Dichlorobis(cyclopentadienyl)hafnium adsorbed on a full inhibitor layer of aniline (bound by aniline → C6H6N* + ½ H2; 2.7 per nm²) on bare W(110) slab (1.48 nm² supercell) was studied in optB88-vdW//r²SCAN+rVV10 (remark: not checked against measurements), where its molecular adsorption energy (negative if bound) equals -1.02 eV.

The reaction Ru(tmm)(CO)3 → Ru(tmm)(CO)2* + CO (Ru(tmm)(CO)3 = tricarbonyl(trimethylenemethane)ruthenium) at a full inhibitor layer of bis(dimethylamino)dimethylsilane (bound by SiMe2(NMe2)2 + H* → SiC4H12N* + C2H7N; 0.7 per nm²) on methylated a-SiO₂ (SiOCH model) with 2.8 Si-CH₃ and 1.4 OH per nm² (supercell area 1.45 nm², p_gas = 10 Pa) was studied in transition-state theory on ωB97M-V//r²SCAN+rVV10 (remark: not checked against measurements; a spectator ligand has slipped on or left its metal; from a constrained structure, not a true saddle; one patch of a glass that a learned potential made; the constraint may raise the top; the slab may have a lower form; the true top may be higher; with estimated vibrations), where its log10 of the rate constant of the reaction from the adsorbed state in s⁻¹ (250 °C) equals -8.1.